r²SCAN gives CaScIn [P63/mmc] a Bader partial charge averaged over Ca sites of 1.25 e, a Bader partial charge averaged over Sc sites of 1.25 e and a Bader partial charge averaged over In sites of -2.50 e. HSE06 gives ZnMnF4 [C2/c] a calculated E_gap of 4.59 eV. r²SCAN predicts that Y2Rh2In3 [C2/m] has a modulus of rigidity of 37.2 GPa, an elastic modulus (E) of 99.1 GPa, a Poisson's ratio ν of 0.33, a density of 8.01 g cm⁻³, a K of 96.9 GPa and an A^U of 0.80. r²SCAN predicts that TiV3 [P4/nmm] has a shortest V–V bond length of 2.61 Å and a shortest Ti–V distance of 2.78 Å. r2SCAN+rVV10 shifted to the HSE06 gap gives Cs5H4Br [C2/m] an E_onset (direct absorption, α = 1/μm) of 3.87 eV, a calculated absorption onset energy minus bandgap of 0.01 eV, an E_onset (direct absorption, α = 10/μm) of 3.99 eV, a direct-transition absorption coefficient α(589 nm) of 0.00 per μm and a photovoltaic efficiency limit of a 0.5 μm film from direct optical transitions of 0.1 %. HSE06 predicts that Li3Ge3P7 [P21/m] has a calculated E_gap of 1.32 eV. r²SCAN gives Mn2FeRh9 [P4/mmm] a Vzz at the Mn nucleus of -0.70 ×10²¹ V/m², a η of the EFG at Mn of 0.00, a modulus of the manganese nuclear quadrupole coupling e²Qq/h of 5.61 MHz, a highest ν_NQR(Mn) of 1.68 MHz, a Vzz at the Fe nucleus of -1.08 ×10²¹ V/m² and a η of the EFG at Fe of 0.00. r²SCAN gives Nb6WPt [I4/mmm] a shortest Nb–Nb bond length of 2.81 Å, a shortest Nb–Pt distance of 2.82 Å and a shortest Nb–W distance of 2.82 Å. r²SCAN gives SrLaSn2 [P4/mmm] a modulus of the lanthanum nuclear quadrupole coupling e²Qq/h of 27.7 MHz, a highest ν_NQR(La) of 5.93 MHz, a Vzz at the Sn nucleus of -23.1 ×10²¹ V/m² and a η of the EFG at Sn of 0.00. HSE06 gives Cs3SrPu2Cl9 [P-3m1] a calculated minimum direct band gap of 1.10 eV. r²SCAN predicts that CrPt9Ga2 [P4/mmm] has a density of 18.1 g cm⁻³. r²SCAN predicts that LaSc5Ru4 [P4/mmm] has a 5d-projected electron count per La site in the occupied bands of 2.6, a centre of gravity of the occupied La 5d states with respect to the Fermi energy of -1.03 eV, a 4f-projected electron count per La site in the occupied bands of 0.1, a centre of gravity of the occupied La 4f states with respect to the Fermi energy of -0.63 eV, a 3d-projected electron count per Sc site in the occupied bands of 1.8 and a centre of gravity of the occupied Sc 3d states with respect to the Fermi energy of -1.76 eV.